r²SCAN+rVV10 run on cubic ScN (100) on top of cubic GaP (110) finished: ideal work of separation (W_sep) = 0.554 J m-2, minimum distance across the interface d_min = 2.04 Å, potential step due to the interface dipole = -1.25 eV
r²SCAN+rVV10 run on monoclinic MgWO4 (010) on top of orthorhombic Ba2ZnAs2 (010) finished: ideal work of separation (W_sep) = 0.798 J m-2, minimum distance across the interface d_min = 2.75 Å, potential step due to the interface dipole = 1.05 eV
r²SCAN+rVV10 with HSE06 band edges run on Mo0.5W0.5S2 on PbFI finished: ΔEc (top layer relative to the bottom layer) = 0.173 eV
r²SCAN+rVV10 run on rhombohedral KPrO2 (0001) on top of cubic InSb (110) finished: ideal work of separation (W_sep) = 0.440 J m-2, minimum distance across the interface d_min = 2.04 Å, potential step due to the interface dipole = -3.15 eV
r²SCAN+rVV10 run on bcc Cr (111) on top of orthorhombic ZrGeTe4 (010) finished: minimum distance across the interface d_min = 2.56 Å, potential step due to the interface dipole = -0.977 eV
r²SCAN+rVV10 with HSE06 band edges run on fcc Au (111) contact to trigonal HfSe2 (0001) (remark: this method failed a lab check: a barrier's change between two metals on one substrate) finished: electron barrier height = 0.205 eV, hole barrier height = 0.794 eV
r²SCAN+rVV10 with HSE06 band edges run on cubic BaZrO3 (110) deposited on cubic MgTe2 (110) finished: ΔEv (film relative to the substrate) = -2.39 eV, ΔEc (film relative to the substrate) = 0.549 eV
r²SCAN+rVV10 run on Pbcn MgTe2O5(001) on F-43m InP(110) finished: ideal work of separation (W_sep) = 0.349 J m-2, minimum distance across the interface d_min = 2.28 Å, potential step due to the interface dipole = -0.629 eV
r²SCAN+rVV10 run on Pm-3m CuAu3(111) on Pmmn Cu3Al(001) finished: ideal work of separation (W_sep) = 2.82 J m-2, minimum distance across the interface d_min = 2.46 Å, V_CPD = 0.633 eV
r²SCAN+rVV10 run on cubic Fe3O4 (100) on top of orthorhombic BaTiO3 (100) (remark: this method failed a lab check: work of separation) finished: ideal work of separation (W_sep) = 2.18 J m-2
r²SCAN+rVV10 run on α-Al (100) on top of L-Mg2NF (001) (remark: this method failed a lab check: work of separation) finished: ideal work of separation (W_sep) = 1.00 J m-2
r²SCAN+rVV10 run on Im-3m Nb(110) on P6422 TaSi2(10-10) finished: ideal work of separation (W_sep) = 4.68 J m-2, minimum distance across the interface d_min = 2.50 Å, V_CPD = 0.171 eV